Computed values

aqueous Si-O bond rupture in the Si(NHSiH3)(OSiH3)(OH)-OSiH3 cluster model of Si oxynitride with OH⁻ as the etching species, 3 additional explicit water molecules, 1 M etchant, associative mechanism / ωB97M-V/C-PCM//B3LYP-D4 (remark: this method missed its lab check; the change with temperature is unreliable) / log10 of the Eyring rate per bond in s⁻¹ (80 °C, 1 mol/L of etchant) 6.1
F⁻-induced Ge–Si bond scission in the SiGe model cluster GeH2(OH)-SiH3 in water, 3 additional explicit water molecules, 1 M etchant, associative mechanism / LC-ωPBE-D3(BJ)/SMD//B3LYP-D4 (remark: this method missed its lab check; the change with temperature is unreliable; ωB97M-V's barriers for Ge and SiGe are far above those from measured etch rates) / log10 of the Eyring rate per bond in s⁻¹ (80 °C, 1 mol/L of etchant) -11.5
aqueous cleavage of the Si-Si bond of Si(BH3⁻)(SiH3)(OH)-SiH3 (a cluster model of silicon with boron) by HF2⁻, 3 more waters included explicitly, 1 mol dm⁻³ etchant, proceeds directly with no adduct / r2SCAN-D4/SMD//B3LYP-D4 (remark: this method missed its lab check; the change with temperature is unreliable; continuum solvation is poor at so high a charge) / log10 of the Eyring rate per bond in s⁻¹ (80 °C, 1 mol/L of etchant) -1.7
reaction of HBr with Al(OH)2(H2O)–SbH2 (model compound for AlSb) that cleaves the Al–Sb linkage in aqueous solution, 3 additional explicit water molecules, 1 M preassociated etchant, incoming ligand binds to the metal first / PBE0-D3(BJ)/SMD//B3LYP-D4 (remark: this method missed its lab check; the change with temperature is unreliable; the metal has fewer neighbors than in many solids, so may react far more easily than its film; the metal may hold too few waters; ωB97M-V's barriers on metals are below measured ones) / log10 of the Eyring rate per bond in s⁻¹ (80 °C, 1 mol/L of preassociated etchant) 6.3
oxidation of the Si-H bond in the SiGe cluster model Si(GeH3)(SiH3)2-H by aqueous peracetic acid, 3 extra explicit waters, c(etchant) = 1 mol/L, oxidation in one step / LC-ωPBE-D3(BJ)/SMD//B3LYP-D4 (remark: this method missed its lab check; the change with temperature is unreliable; B3LYP-D4 and ωB97M-V disagree, so the saddle may be misplaced) / log10 of the Eyring rate per bond in s⁻¹ (80 °C, 1 mol/L of etchant) -12.7
HF-induced Si–N bond scission at the Si(OH)2-NH unit of the silicon nitride model ring Si(OH)2NH(SiH2NH)3 in water, 3 additional explicit water molecules, 1 M etchant, associative mechanism / LC-ωPBE-D3(BJ)/SMD//B3LYP-D4 (remark: this method missed its lab check; the change with temperature is unreliable; ωB97M-V's Si-N barriers are far below those from measured etch rates) / log10 of the Eyring rate per bond in s⁻¹ (80 °C, 1 mol/L of etchant) 4.6
Si–N bond cleavage in Si(NH2)3-N(SiH3)2 (silicon nitride cluster model) via acid hydrolysis with aqueous H3O⁺, 3 additional explicit water molecules, 1 M etchant, associative mechanism / LC-ωPBE-D3(BJ)/SMD//B3LYP-D4 (remark: this method missed its lab check; the change with temperature is unreliable; probably overstates the barrier, as another protonated group would leave first; ωB97M-V's Si-N barriers are far below those from measured etch rates) / log10 of the Eyring rate per bond in s⁻¹ (80 °C, 1 mol/L of etchant) 1.6 / log10 of the Eyring rate per bond in s⁻¹ (160 °C, 1 mol/L of etchant) 3.4
aqueous reaction in which water splits the Si-O bond of the Al-silicate cluster Si(OH)3-OAl(OH)2(H2O), in neat water with 3 additional explicit waters, associative route / LC-ωPBE-D3(BJ)/SMD//B3LYP-D4 (remark: this method missed its lab check; the change with temperature is unreliable; the metal has fewer neighbors than in many solids, so may react far more easily than its film; the metal may hold too few waters; forms with a further bridge, which can be much lower, were left out) / log10 of the Eyring rate per bond in s⁻¹ (80 °C, in pure water) 0.9 / log10 of the Eyring rate per bond in s⁻¹ (160 °C, in pure water) 2.0